Computed values

With HSE06, we obtain for the cobalt gold oxide Co3AuO6 (P2/m, monoclinic) a calculated direct gap E_g^dir of 2.58 eV and a calculated density of 6.41 g/cm^3. With r²SCANh, we obtain for the lithium rhodium sulfide LiRhS2 (P-3m1, trigonal) a calculated direct gap E_g^dir of 2.03 eV, a calculated density of 4.62 g/cm^3 and an energy relative to the most stable decomposition products of -23 meV per atom. With HSE06, we obtain for the lithium ruthenium oxide LiRuO3 (R3c, rhombohedral) a calculated direct gap E_g^dir of 1.82 eV. Calculations on B2O3 (Cc, monoclinic) with r²SCAN0 yield a calculated direct gap E_g^dir of 11.27 eV, a calculated density of 3.28 g/cm^3 and an energy relative to the most stable decomposition products of 81 meV per atom. In experiments on B2O3 (amorphous), the density is 1.844 g/cm³ (291 to 298 K). With HSE06, we obtain for the lanthanum copper titanium oxide La2CuTiO6 (C2/c, monoclinic) a calculated direct gap E_g^dir of 3.23 eV, a calculated density of 6.35 g/cm^3 and an energy relative to the most stable decomposition products of 76 meV per atom. With r²SCAN, we obtain for ScAlTiO5 (P-1) a calculated direct gap E_g^dir of 3.55 eV. With LAK, we obtain for ordered LiMg0.5Zn0.5P (P-4m2, tetragonal) a calculated direct gap E_g^dir of 2.26 eV. Calculations on ordered Cr2Se0.5S2.5 (C2, monoclinic) with HSE06 yield a calculated direct gap E_g^dir of 1.40 eV, a calculated density of 4.24 g/cm^3 and an energy relative to the most stable decomposition products of 17 meV per atom.